Q: What does r2SCAN give for orthorhombic In2MgRh (Cmcm, #63)?
A: The mass density is 7.39 g cm⁻³, the energy above the convex hull of competing phases is 19 meV/atom, the cohesive energy of the solid is 3.39 eV atom⁻¹ and the DOS at the Fermi level is 0.35 per eV per atom.

Q: What does r2SCAN give for tetragonal Te2Zr3 (I4/mmm, #139)?
A: The mass density is 6.61 g cm⁻³, the energy above the convex hull of competing phases is 29 meV/atom, the cohesive energy of the solid is 5.17 eV atom⁻¹ and the DOS at the Fermi level is 0.37 per eV per atom.

Q: What does r²SCAN+U+rVV10 give for monoclinic MoO4Zn (P2/c, #13)?
A: The mass density is 5.79 g cm⁻³ and the energy above the convex hull of competing phases is -64 meV/atom.
Experiment gives MoO4Zn (P-1) a density of 4.34 g/cm³.

Q: What does r2SCAN give for monoclinic AlFe2Pt3 (C2/m, #12)?
A: The mass density is 14.28 g cm⁻³, the energy above the convex hull of competing phases is 7 meV/atom, the cohesive energy of the solid is 5.58 eV atom⁻¹ and the DOS at the Fermi level is 0.37 per eV per atom.

Task: estimate the r²SCAN+rVV10 result for orthorhombic Ag2BaGeS4 (Ama2, #40).
Answer: mass density 4.77 g cm⁻³, energy above the convex hull of competing phases 26 meV/atom and cohesive energy of the solid 4.03 eV atom⁻¹
When Ag2BaGeS4 (tetragonal, I-42m) is measured, the density is 4.93 g/cm³ (calculated from X-ray cell).

Task: estimate the LDA result for trigonal Ir2Pd (P-3m1, #164).
Answer: mass density 19.52 g cm⁻³, energy above the convex hull of competing phases 15 meV/atom and DOS at the Fermi level 1.18 per eV per atom

Q: What does revTPSS give for Cs2SrF4 (I4/mmm)?
A: The mass density is 4.16 g cm⁻³.

Task: estimate the r2SCAN result for TlReO4 (I41/a).
Answer: mass density 6.89 g cm⁻³, energy above the convex hull of competing phases -171 meV/atom and cohesive energy of the solid 5.16 eV atom⁻¹
Experiment gives TlReO4 (phase not stated) a density of 6.89 g/cm³.

Q: What does r2SCAN give for monoclinic C18CuN18O18Rb17 (C2, #5)?
A: The mass density is 3.21 g cm⁻³, the energy above the convex hull of competing phases is 20 meV/atom and the cohesive energy of the solid is 5.09 eV atom⁻¹.

Task: estimate the r2SCAN result for Ti3Pt2C2 (P2/m).
Answer: mass density 10.50 g cm⁻³, energy above the convex hull of competing phases 140 meV/atom, cohesive energy of the solid 6.65 eV atom⁻¹ and DOS at the Fermi level 0.40 per eV per atom

Task: estimate the r2SCAN result for orthorhombic Ge4Zr5 (Cmce, #64).
Answer: mass density 6.98 g cm⁻³, energy above the convex hull of competing phases 35 meV/atom, cohesive energy of the solid 5.77 eV atom⁻¹ and DOS at the Fermi level 0.49 per eV per atom

Q: What does r2SCAN give for K3NaIr8Zn4Ge8 (P4mm)?
A: The mass density is 8.81 g cm⁻³, the energy above the convex hull of competing phases is 28 meV/atom, the cohesive energy of the solid is 4.39 eV atom⁻¹ and the DOS at the Fermi level is 0.32 per eV per atom.

Task: estimate the r²SCAN+rVV10 result for monoclinic O24S2Se4Sn3 (P2_1/c, #14).
Answer: mass density 4.28 g cm⁻³, energy above the convex hull of competing phases 43 meV/atom and cohesive energy of the solid 4.01 eV atom⁻¹

Task: estimate the r2SCAN result for β-CdO4U.
Answer: mass density 8.05 g cm⁻³, energy above the convex hull of competing phases -54 meV/atom and cohesive energy of the solid 5.64 eV atom⁻¹

Q: What does r²SCAN+rVV10 give for orthorhombic PtSeSn (Pca2_1, #29)?
A: The mass density is 10.48 g cm⁻³, the energy above the convex hull of competing phases is -110 meV/atom and the cohesive energy of the solid is 4.75 eV atom⁻¹.

Q: What does r²SCAN+rVV10 give for trigonal BrCs2Cu3O2 (P-3m1, #164)?
A: The mass density is 4.34 g cm⁻³, the energy above the convex hull of competing phases is 27 meV/atom and the cohesive energy of the solid is 3.74 eV atom⁻¹.

Q: What does r2SCAN give for BaSrAlTaO6 (F-43m)?
A: The mass density is 7.17 g cm⁻³, the energy above the convex hull of competing phases is 11 meV/atom and the cohesive energy of the solid is 6.55 eV atom⁻¹.

Task: estimate the r²SCAN+U result for triclinic Fe15GdLuO48Si15 (P1, #1).
Answer: mass density 4.33 g cm⁻³

Q: What does r2SCAN give for Na2Ca(O2)2 (I-42d)?
A: The mass density is 2.65 g cm⁻³, the energy above the convex hull of competing phases is 8 meV/atom and the cohesive energy of the solid is 3.85 eV atom⁻¹.

Q: What does r2SCAN give for orthorhombic Cu2RbS2Se2V (Ama2, #40)?
A: The mass density is 4.18 g cm⁻³, the energy above the convex hull of competing phases is -1 meV/atom and the cohesive energy of the solid is 3.94 eV atom⁻¹.

Task: estimate the r²SCAN+U result for orthorhombic AlCr2LiO8V2 (Imm2, #44).
Answer: mass density 4.37 g cm⁻³ and energy above the convex hull of competing phases 11 meV/atom

Task: estimate the r²SCAN+rVV10 result for chalcopyrite AgAlSe2 (I-42d, #122).
Answer: mass density 5.01 g cm⁻³ and cohesive energy of the solid 3.79 eV atom⁻¹
When it is measured, the density is 5.07 g/cm³ (chalcopyrite, X-ray).

Task: estimate the r2SCAN result for ε-NNb.
Answer: mass density 8.17 g cm⁻³, energy above the convex hull of competing phases 246 meV/atom, cohesive energy of the solid 6.70 eV atom⁻¹ and DOS at the Fermi level 0.65 per eV per atom
Measurements on NNb (phase not stated) find a cohesive energy of 7.51 eV per atom. Measurements on NNb (δ, cubic, Fm-3m) find a density of 8.3 g/cm³.

Task: estimate the r²SCAN+D4 result for Ta2VO3(AsO4)3 (P-1).
Answer: mass density 5.85 g cm⁻³ and energy above the convex hull of competing phases 10 meV/atom